{"compound": "thermal ALD of Mo on Mo(110) from Mo(PhMe)2, then HI, then H2", "system": "doses: 10 Pa for 2 s then 100 Pa for 10 s then 100 Pa for 10 s, with 5 s purges", "method": "a mean-field microkinetic model on RPBE//rev-vdW-DF2 (worse than guessing on published processes)", "remark": "this model missed its lab check; the model has no sink for the precursor's carbon, so any that stays limits growth; no growth of Mo; that may be false, as this functional puts deposition too far uphill", "net growth per cycle (GPC) of Mo at 100 °C [atoms/nm²]": 0.00, "net growth per cycle (GPC) of Mo at 200 °C [atoms/nm²]": 0.00, "net growth per cycle (GPC) of Mo at 300 °C [atoms/nm²]": 0.00}